HSE06 predicts that the Al5Co4Pt (110) surface (space group #123) (film 5.9 angstroms in thickness) has a calculated band gap of 0.00 eV.

SOGGA gives N4Ti2Zr (space group #63) a mean density of states in a window of roughly ±0.4 eV centred on EF of 0.102 states/eV per atom.

r²SCAN+SOC predicts that the (100) surface of Pd5Sn (space group C2/m) (12.4 Å film) (remark: doubtful: it includes the strain energy of another functional's geometry) has a specific surface energy of 1.60 J/m^2.

HSE06 predicts that the Ga2PSb (110) surface (space group #122) (film 12.3 angstroms in thickness) has a calculated band gap of 1.42 eV.

HSE06 predicts that the HgMgTe2 (100) surface (space group #31) (film 4.6 angstroms in thickness) has a calculated lowest direct bandgap of 2.678 eV.

PET-OMat-S (machine-learned potential) predicts that the (010) surface of V3WRu2 (space group Cmmm) (12.7 Å film) has a specific surface energy of 2.84 J/m^2.

r2SCAN gives RuIrCu2Al8 (space group P422) a unit-cell parameter a of 5.962 Å and a c-axis lattice parameter of 5.099 Å.

GFN1-xTB (tight binding) gives neutral V_Si (site 4 of 7) in GeSi (space group #1) (calculated in a cell of 28 atoms) a calculated highest occupied to lowest unoccupied eigenvalue gap of 0.000 eV.

r2SCAN predicts that BrCs2HfI5 (space group #107) has a calculated largest energy gap near the Fermi level of 2.510 eV and a calculated highest occupied to lowest unoccupied eigenvalue gap of 2.510 eV.

WC predicts that RhSc2Zn (space group #225) has a calculated band gap of 0.00 eV.

SG4 gives the C4NZr5 (010) surface (space group #71) (film 4.6 angstroms in thickness) a mean density of states in a window of roughly ±0.2 eV centred on EF of 0.302 states/eV per atom.

HSE06 gives 15R-SiC (space group R3m) a calculated largest energy gap near the Fermi level of 2.857 eV and a calculated highest occupied to lowest unoccupied eigenvalue gap of 2.857 eV. As measured, it has a band gap of 3.02 eV (15R, 0 K, indirect).

HSE06 gives the Pd7Si2Y (100) surface (space group #139) (film 8.0 angstroms in thickness) a calculated band gap of 0.00 eV.

rev-vdW-DF2 predicts that a (110)-oriented slab of Al3Zn (roughly 8 Å in thickness, corresponding to a {100} face of the cubic parent) has a WF of 4.44 eV.

PBEsol predicts that Sn_Cr (site 1 of 2) in CrMo2N4W (space group #156) (Sn doping level: 25%) has a mean density of states in a window of roughly ±0.4 eV centred on EF of 0.456 states/eV per atom and a spin polarization around the Fermi energy of 5.27 %.

r²SCAN+rVV10 predicts that neutral V_Zn (site 3 of 4) in Cd3O7Zn4 (space group #160) (42-atom cell, chemical potentials of the pure elements) (remark: doubtful: it includes the strain energy of another functional's geometry) has a formation energy of 5.84 eV.